DFT results

At the r2SCAN+rVV10 level, Li in an interstitial position (Liᵢ) in orthorhombic Sb₂Se₃ in Pnma shows a Q_Bader(Li), q = +1 of 0.88 e.

At the r2SCAN meta-GGA level, F migration by the interstitial mechanism in zinc-blende GaSb in F-43m (path: the lowest for long-range travel, charge -1) (remark: it may have changed its form; not checked against measurements) shows a migration energy at +2% biaxial strain in the (001) plane for the most favorable orientation of 0.577 eV.

At the r2SCAN with semicore states level, a Ga atom (bonded to 5 O at 1.85 to 2.00 Å) in amorphous-phase Ga₂O₃ (melt-quench model no. 5, without defects) (remark: such values missed their lab check; a learned potential made the glass) shows a ⁷¹Ga quadrupolar coupling constant C_Q of -28.5 MHz.

At the r2SCAN+rVV10//rev-vdW-DF2 level, Al(CH₃)Cl* → AlCl* + CH₃* on Al-terminated NiAl(100) (remark: this method puts whole depositions too far uphill) shows a reaction energy relative to isolated adsorbed species, without coadsorbate interactions of -0.50 eV.

According to HSE06 ΔSCF on r2SCAN+rVV10 geometries, an O atom (in C3H9O3Sn; bonded to C and Sn; one of 2 alike) of the adsorbed product of the step O-H* + Sn(OMe)4 → O-Sn(OMe)3* + MeOH on hydroxylated wurtzite ZnO(0001) (5.6 bridging OH/nm²) (coverage 0.92 × 10¹⁴ cm⁻²) (remark: its lab check passed, but had no case like this; the slab has an unscreened polarization field; the slab's own field lowers the top's lines by roughly 0.2 eV against the substrate's; the product may have lower forms) has an O 1s core ionization energy (relative to the vacuum level of the surface with no adsorbate, calibrated using one experimental peak) of 534.26 eV and an O 1s binding energy shift relative to the substrate peak of 1.14 eV.

According to rev-vdW-DF2, the reaction Al(CH3CH(CH2)CH3)3I* → Al(CH3CH(CH2)CH3)3* + I* on Al/Cu-terminated η2-CuAl(001) (axes b < c < a) (remark: this method puts whole depositions too far uphill; a pose with a barely broken bond is lower) has a reaction energy relative to isolated adsorbed species, without coadsorbate interactions of -0.34 eV.

At the HSE06 on r2SCAN+rVV10 geometries level, zb-GaN:Sr,Hf with Sr on 8.33% and Hf on 8.33% of cation sites (0 GPa, Ga₄₀Sr₄Hf₄N₄₈ quasirandom supercell, single configuration) (remark: this method missed its lab check) shows a computed band gap (counting any defect levels) of 2.5 eV.

At the r2SCAN ΔSCF on r2SCAN+rVV10 geometries level, an N atom (in a molecule with no bond to the surface; bonded to 2 C and Si) of intact adsorbed SiH3(NiPr2) on bare Ir(111) (coverage 0.98 per nm²) (remark: its lab check passed, but had no case like this; at best metastable, as a reacted form is lower) shows a N 1s binding energy (referenced to the Fermi level, calibrated to one measured line) of 397.35 eV.

At the HSE06 hybrid DFT level, oxygen interstitial near the interface between orthorhombic Hf₀.₅Zr₀.₅O₂(100) and amorphous SiO₂ (on the amorphous SiO₂ side of interface 2 at 0.8 Å, 1 O + 1 Si neighbours in the +2 state and 1 Hf + 2 Si in the -2 state) (remark: one site in one model; this method missed its lab check) shows an isotropic part of the 17O hyperfine tensor at the atom with the largest spin, charge state -1 of -109.1 MHz.

At the r2SCAN molecular dynamics level, the recoil ejection of HfCl from the surface of a-HfO₂ carrying 6.7 OH nm⁻², 1.7 nm⁻² of which were then replaced by Cl (one trajectory at a recoil energy of 13.71 eV, collective outward-normal kick to HfCl including bridging ligands, 6 Hf-O and 1 Cl-Hf surface bonds, Hf 3.57 Å below the highest atom, 1.19 nm² cell, 0 K) (remark: may be off, as the trajectory didn't conserve energy well; a learned potential made the glass) shows a potential energy change at 190.18 fs of 9.88 eV, a potential energy change at 238.18 fs of 9.88 eV, a potential energy change at 293.65 fs of 9.19 eV, a potential energy change at 350.63 fs of 9.38 eV and a potential energy change at 409.58 fs of 9.62 eV.

At the RPBE//rev-vdW-DF2 level, the reaction Ti(N(CH3)2)4* → Ti(N(CH3)2)3* + N(CH3)2* on Si-terminated C54-TiSi2(111) precovered with 7.7 CH3 per nm² (A = 1.82 nm²) (remark: the surface itself rearranges; the barrier may be too high, as the path starts above the reactants' lowest state; the layer rearranges into a higher form than its reference, and a lower one may exist; the reactant is unbound in this method, so this means little) shows an Ea from the adsorbed reactant of 3.70 eV.

According to r2SCAN meta-GGA, the vacancy–Zn complex (Va_Ga–Zn_Ga) in InGaZnO₄ in P2/m (ordered cations, spin moment of 0 μB in the -2 charge state and 1 μB in the -3 charge state, with the -2 state in a metastable geometry) (remark: one charge is never the lowest (negative U); may be a broken-symmetry spin state; the pair isn't bound at some charges; this method missed its lab check) has a (-2/-3) CTL above the VBM of 0.90 eV and a (-2/-3) CTL below the CBM of 0.89 eV.

According to r2SCAN+rVV10, a surface Ti atom (bonded to 12 Ti, and to Hf of the adsorbate; 0.6 Å below the adsorbate-free surface's top heavy atom) beside reacted HfCl4 (split into Cl2Hf (on Ti) and 2 × Cl (on Ti)) on clean Ti(0001) (coverage 0.84 × 10¹⁴ cm⁻²) (remark: other products may be lower) has a shortest Ti–Ti bond of 2.56 angstrom, a d_max(Ti–Ti) of 3.67 angstrom and a surface–adsorbate Ti–Hf bond length of 2.48 angstrom.

According to r2SCAN meta-GGA, a Si vacancy near the interface of SiO2 on 4H-SiC(1-100) (1.1 Å into the 4H-SiC from interface 2, at a site bonded to 3 C + 1 O) (remark: one site in one model; the defect moves or rebonds away from this site; the same calculation in HSE06 missed its lab check) has a trap energy ET − EV for the +2/+1 transition, with EV of 4H-SiC of 0.94 eV and a trap energy ET − EV for the +1/0 transition, with EV of 4H-SiC of 1.43 eV.

According to transition-state theory on r2SCAN+rVV10, the reaction Si-O + H2S → Si-SH + H-O of one molecule with one Si-O bond in organosilicate glass (SiCOH) with CH3/Si = 1/3 (Si₃₀C₁₀O₅₅H₃₀ model) (breaking one 1.62 Å bond, chosen for its low saddle-point energy, between an attacked Si with 4 O ligands and a leaving O linking 2 Si at an angle of 122°) (remark: not checked against measurements; the glass is a bond-switching model; no tunnelling or back reaction) has a lg A at 900 °C (prefactor A in s⁻¹, incl. ZPVE contribution) of 11.3.

At the RPBE on r2SCAN geometries level, an extra Au atom in amorphous Ti38B25N37 (relaxed from the largest voids, mean over sites) (remark: the same calculation in r2SCAN missed its lab check; a learned potential made the glass; single hops understate the barrier to diffusion) shows a minimum single-hop barrier of 1.14 eV and an E_sol at the saddle point of the easiest hop, referenced to bulk Au of 3.16 eV.

According to r2SCAN-D4/SMD//B3LYP-D4 with 12 explicit outer waters, [Sn(C₂H₃N₃)(H₂O)₃]²⁺(aq) + C₂H₃N₃(aq) ⇌ [Sn(C₂H₃N₃)₂(H₂O)₃]²⁺(aq) (ligand, in any protonation state: 1,2,4-triazole) (remark: the same calculation in ωB97M-V/SMD missed its lab check; the method's mean absolute error on like measurements is 2.9 log units) has a log10 of the association constant at 25 °C of -1.1.

According to DFT (PBEsol), Cl diffusion along the Σ3 (110) twist grain boundary in bcc Mo (remark: the same calculation in r2SCAN missed its lab check) has a [11̄2] diffusion activation energy, migration plus any defect formation of 2.67 eV, a [11̄1̄] diffusion activation energy, migration plus any defect formation of 2.72 eV, a change in diffusion activation energy from bulk to boundary (direction of lowest activation energy) of -0.50 eV and a ΔQ + E_seg for the direction of lowest activation energy, with ΔQ = Qgb − Q_bulk of -1.00 eV.

At the r2SCAN ΔSCF on r2SCAN+rVV10 geometries level, an O atom (in OH; bonded to H, and to 3 Rh of the surface) of the adsorbed product of the step H2O → OH* + H* (H2O dissociates at a bond to H) on clean Rh(111) (coverage 1.01 × 10¹⁴ cm⁻²) (remark: the product may have lower forms) shows an O 1s binding energy (referenced to the Fermi level, calibrated to one measured line) of 531.20 eV.

According to r2SCAN meta-GGA, Ta-site K (K_Ta) in TaC in Fm3̄m (chemical-potential range limited by precipitation of the pure elements or by vacancies forming spontaneously, without other compounds as competing phases) (remark: not checked against measurements) has a solution energy of K under Ta-rich conditions, relative to bulk K of 5.75 eV and a solution energy of K under C-rich conditions, relative to bulk K of 5.12 eV.

At the r2SCAN meta-GGA level, Ar migration by the interstitial mechanism in Mo3Si in Pm-3n (at the highest saddle for diffusion in three dimensions, Ar next to 1 Si and 4 Mo) shows a Bader charge on Ar of -0.55 e and a volume of the Ar atom's Bader basin of 12.5 Å^3.

At the PBEsol ΔSCF on r2SCAN geometries level, the Ti–Ga complex (Ti_Al–Ga_Al) in 2H-AlN (charge +1, atom: Ti with 4 N at 1.92 Å, part of the defect) (remark: such values missed their lab check, which had only other elements) shows a ΔEB(Ti 2p) relative to Ti_Al (q = +1) of -0.05 eV.

According to DFT (PBEsol), Zn migration by the interstitial mechanism in rutile GeO2 in P42/mnm (path: the lowest for long-range travel along one line, charge +2) (remark: not checked against measurements) has a minimum eigenvalue of ΔPij = Pij(saddle) − ⟨Pij(ground state)⟩, averaged over orientations, P being the elastic dipole tensor (positive for expansion) of 0.1 eV, an intermediate principal component of the activation elastic dipole, saddle point minus orientation-averaged ground state (positive if it expands the crystal) of 0.1 eV and a ΔP_max, largest principal elastic dipole of the transition state after subtracting the orientation-averaged ground-state dipole (positive for dilatation of the crystal) of 0.8 eV.

At the r2SCAN with HSE06 band edges level, Nb-site Co (Co_Nb) in B-Nb₂O₅ in C2/c (growth conditions chosen to minimise the dopant's formation energy, chemical potentials of -1.77 eV (Co) and -7.36 eV (Nb) referenced to the elements) (remark: an unsure finite-size correction; not checked against measurements) shows a defect formation energy ΔHD,q (q = +6, EF = EV) of -2.39 eV.

According to r2SCAN meta-GGA, an In atom (bonded to 4 O; to 5 O without the defect; 2.50 Å from the defect) at an O vacancy holding one H (charge +1; as H on metal; the missing O was bonded to 2 In and 2 Zn; nearest metals Zn at 1.9 Å, Zn at 1.9 Å, In at 2.1 Å, In at 2.5 Å and Zn at 3.7 Å) in amorphous 3:1:1 indium-gallium-zinc oxide (remark: such values missed their lab check, which had only other elements; a learned potential made the glass) has a C_Q (e²qQ/h) of ¹¹⁵In of 282 MHz and an EFG tensor asymmetry of 0.20.

At the r2SCAN meta-GGA level, an O atom (bonded to 2 In and 2 Zn; 3.37 Å from the defect) at interstitial H (charge -1; as a hydroxyl; nearest metals In at 2.5 Å, In at 2.6 Å, Zn at 2.6 Å, Zn at 2.7 Å and Zn at 2.7 Å) in amorphous In-Ga-Zn oxide (In:Ga:Zn = 3:1:2) (remark: such values missed their lab check; a learned potential made the glass; metals trap two of the electrons, and in HSE06 such forms are almost never as stable as charge +1; includes a lasting rearrangement of the glass) shows a ¹⁷O quadrupolar coupling constant C_Q of -2.04 MHz and an EFG tensor asymmetry of 0.86.

According to PBEsol ΔSCF on HSE06 geometries, a Si atom (bonded to 1 H at 1.66 Å, 3 Si at 2.32 to 2.33 Å and 1 Ge at 2.57 Å; bonded to the added H; 8.0 Å into the Si0.75Ge0.25 from the other interface) at interstitial H (charge -1; 8.9 Å into the Si0.75Ge0.25 from the interface) in a stack of SiO₂/strained-Si₀.₇₅Ge₀.₂₅(001) (in-plane lattice constant of Si) (remark: atoms' shifts narrowly missed their lab check; one small model of the interface; the alloy is an ordered stand-in; the frozen core made Si's shifts 12% too large in test molecules) has a ΔBE (Si 2p, same atom, with defect minus without) of -0.40 eV, an initial-state term of ΔEB(Si 2p) relative to the same atom in the defect-free model of -0.43 eV and a final-state (screening) contribution to the Si 2p binding energy shift relative to the same atom in the defect-free structure of 0.03 eV.

According to PBEsol ΔSCF on r2SCAN geometries, Te-site Cl (Cl_Te) in zinc-blende CdTe in F4̄3m (charge +1, atom: Te with 4 Cd at 2.80 to 2.87 Å, 4.6 Å from the defect) (remark: such values missed their lab check, which had only other elements) has a Te 3d binding energy shift with respect to the pristine bulk of 0.29 eV.

According to PBEsol (partly with r2SCAN force constants) + T-matrix and Boltzmann transport, C-site H (H_C) in 4H-SiC (4H, k (quasi-cubic) C site, charge state -1, off-site H, free-carrier scattering excluded, 1e20 cm^-3, T = 300 K, relaxation-time approx.) (remark: the same calculation in r2SCAN missed its lab check on dopants that give free carriers; the defect's scattering is probably a little low; from a small supercell, whose images affect the defect strongly; rough, as a distortion around the defect is nearly unstable) has a vibrational frequency below which modes carry 50% of the phonon heat flux of 4.1 THz and a phonon MFP Λ at κ_cum/κL = 50% of 110 nm.

At the PBEsol on r2SCAN geometries level, a single Pt atom inserted into an amorphous SiCN:H network with 39 at.% H (charge state 0, ground-state site in each structural model, averaged over models) (remark: not checked against measurements; the glass is a bond-switching model) shows an incorporation energy with respect to bulk Pt of 0.76 eV and an E_sol (ref. free Pt atom) of -5.66 eV.

At the r2SCAN on HSE06 geometries level, Pd on Zr's site in monoclinic ZrO2 in P21/c (charge -1, spin 1/2, about C1 symmetry, nucleus: Pd with 6 O at 1.97 to 2.25 Å, part of the defect and with the most spin) (remark: transition-metal guests' couplings missed their lab check; the orbital term is left out, and may be large) shows an anisotropic hyperfine parameter b for ¹⁰⁵Pd (A∥ = a + 2b) of -33.9 MHz.

According to rev-vdW-DF2//r2SCAN+rVV10, the reaction Sb2(g) → Sb2* (adsorption of a growth species) on β phase of the clean GaAs(001)-c(4×4) surface (surface supercell of 1.28 nm²) (remark: not checked against measurements; a bond of the slab itself opens; includes a rearrangement of the surface) has an Ead (< 0 for a bound adsorbate) of -1.70 eV.